According to HSE06 on r2SCAN geometries, the three-layer (111) twin lamella in ZnSe (zinc(II) selenide) [F-43m] (for the two interfaces together) (remark: not checked against measurements) has a fault energy per unit area of 12.7 mJ/m².
At the r²SCAN level, the inclusion of four hexagonally stacked layers on (111) in SiC [F-43m] (both faces together) (remark: not checked against measurements) shows a fault energy per unit area of 52.7 mJ/m² and an unrelaxed fault energy of 56.7 mJ/m².
At the r²SCAN level, the (110) antiphase boundary in GaSb (gallium antimonide) [F-43m] (at a hole carrier density n_h of 10×10^20 cm^-3) (remark: not checked against measurements) shows a fault energy per unit area of 171 mJ/m².
According to r²SCAN, the antiphase boundary on (110) in BAs [F-43m] (after sliding sideways from the ideal structure, under 3% tensile strain along the plane's normal, counting the work against that constant stress) (remark: not checked against measurements) has a fault energy per unit area of 306 mJ/m².
At the PBEsol on r2SCAN geometries level, the I2 stacking fault on (0001) in GaN [P63mc] (with 2×10²⁰ free electrons per cm³) (remark: not checked against measurements) shows a fault energy per unit area of 39.5 mJ/m².
At the PBEsol on r2SCAN geometries level, the embedded four-layer slab with cubic stacking on (0001) in InP (indium(III) phosphide) [P63mc] (for the two interfaces together) (remark: not checked against measurements) shows a fault energy per unit area of -42.4 mJ/m².
At the PBEsol on r2SCAN geometries level, the intrinsic-type stacking fault on the (111) plane of InAs (indium(III) arsenide) [F-43m] (at a hole carrier density n_h of 2×10^20 cm^-3) (remark: not checked against measurements) shows a fault energy per unit area of 31.5 mJ/m².
According to r²SCAN, the (111) CTB in Pt (platinum) [Fm-3m] (ε_xx = ε_yy = +2%, with x and y in the plane) (remark: not checked against measurements) has a fault energy per unit area of 201 mJ/m².
At the PBEsol on r2SCAN geometries level, the (111) CTB in CdTe (cadmium telluride) [F-43m] (rotation twin, 3% tensile strain normal to the plane, including the work done against that constant stress) (remark: not checked against measurements) shows a fault energy per unit area of 4.6 mJ/m².
At the PBEsol on r2SCAN geometries level, the antiphase boundary on (110) in ZnS [F-43m] (after sliding sideways from the ideal structure) (remark: not checked against measurements) shows a fault energy per unit area of 2320 mJ/m².
At the r²SCAN level, the I_2 stacking fault on (0001) in AlN (aluminum nitride) [P63mc] (ε_zz = −3% (z ∥ plane normal), enthalpy at the corresponding fixed σ_zz) (remark: not checked against measurements) shows a fault energy per unit area of 316 mJ/m².